## ZrIn2F6 (space group #164)
r2SCAN+rVV10 shifted to the HSE06 gap results
long-wavelength refractive index: 1.98
electronic part of the relative permittivity (εel): 3.90
refractive index n (λ = 589 nm): 2.25
zero-frequency electronic birefringence Δn(0): 0.441
Δn at 589 nm: 0.777
absorption threshold for vertical transitions at α = 1 μm⁻¹: 2.56 eV

## AlCu2YGe (space group #107)
DFT-r2SCAN results
incompressibility: 105 GPa

## UNa2S3 (space group #12)
DFT-r2SCAN results
shear modulus μ: 25.1 GPa
E-modulus: 62.5 GPa
Poisson ratio: 0.24
volumetric mass density: 4.54 g/cc
bulk modulus B: 40.0 GPa
universal anisotropy factor AU: 0.18

## BiSr2F2 (space group #139)
DFT-r2SCAN results
Bi quadrupolar coupling magnitude: 773 MHz
highest Bi NQR frequency: 129 MHz
electric field gradient Vzz at F: 0.87 ×10²¹ V/m²
ηQ(F): 0.00

## RhErSr3O6 (space group #167)
DFT-HSE06 results
remark: 4f levels left out
theoretical Eg: 4.10 eV

## CrTiB (space group #12)
DFT-r2SCAN results
reflectance (λ = 450 nm): 54 %
reflectance (λ = 550 nm): 53 %
reflectance (λ = 633 nm): 55 %
reflectance (λ = 650 nm): 55 %

## ZrLi2F6 (space group #15)
DFT-r2SCAN results
r2SCAN band gap without spin-orbit coupling: 6.38 eV

## Zn3Rh2Ca3 (space group #63)
DFT-r2SCAN results
average net Bader charge per Ca atom: 1.34 e
average net Bader charge per Rh atom: -1.39 e
average net Bader charge per Zn atom: -0.42 e

## C14H11N3O2 (space group #2)
r2SCAN+rVV10 results
shear modulus μ: 4.1 GPa
E-modulus: 11.0 GPa
Poisson ratio: 0.33
volumetric mass density: 1.43 g/cc
bulk modulus B: 10.3 GPa
universal anisotropy factor AU: 5.2

## PbKCsBr4 (space group #107)
r2SCAN+rVV10 results
theoretical direct gap Eg,dir with spin-orbit coupling included: 1.69 eV

## Eu2Si2O7 (space group #14)
DFT-r2SCAN results
me* (3° from [100]): 28 m₀

## AgPtMg6 (space group #166)
DFT-r2SCAN results
Mg–Mg nearest-neighbor distance: 2.80 Å
first-neighbor distance r(Mg–Pt): 2.82 Å
first-neighbor distance r(Mg–Ag): 2.90 Å

## Sn4In7Sr (space group #2)
DFT-r2SCAN results
N(EF): 0.36 per eV per atom

## TaOI2Br (space group C2/m)
r2SCAN+rVV10 results
electron effective mass m*: 4.90 m₀

## Na3Am2B3O9 (space group #38)
DFT-HSE06 results
theoretical Eg: 3.13 eV

## Na3La2PuS6 (space group C2/m)
r2SCAN+rVV10 results
first-neighbor distance r(Pu–S): 2.82 Å
first-neighbor distance r(La–S): 2.88 Å
first-neighbor distance r(Na–S): 2.93 Å